DFT results

CdGaSbSe (R3m) by MS-PBEl -> calculated lowest direct band-gap energy E_dir 0.253 eV
La3N2 (R-3m) by r2SCAN+D3(BJ) -> lowest q = 0 optical phonon frequency ν_opt (minus sign if imaginary) 60.93 cm⁻¹
Mg2AuIn (Cmmm) by WC -> density of states N(E) averaged over approximately EF ± 0.2 eV 0.287 states/eV per atom, ⟨vF⟩ 10.62 10⁵ m/s
LaNiZnGa (R3m) by HSE12+SOC -> calculated band-gap energy 0.00 eV